Simulation summary

PBE0@PBE gives a two-dimensional (2D) nanosheet of aluminum monoselenide (AlSe) an ionization potential of 6.71 eV. HSE06@PBE predicts that the (0 1 0) face of gamma-yttrium disilicate (P2₁/c) (16.2 Å thick) has an ionization potential of 7.88 eV. DFT (PBEsol) gives the (0 0 1) face of orthorhombic ZnSn₂O₅ (Cmcm) (15.4 Å thick) an ionization potential of 6.49 eV. DFT (r2SCAN) predicts that a two-dimensional (2D) nanosheet of Cd₂I₂BrCl has an ionization potential of 6.72 eV.